DFT results

Ga2Al3P2As3 (space group Imm2), (100) surface, 8.0 Å film; DFT-PBE; theoretical E_g^dir: 1.231 eV
Li2MgO8P2Pb (space group P-3, no. 147); DFT-PBE; cell length a: 5.051 Å; unit-cell parameter c: 7.048 Å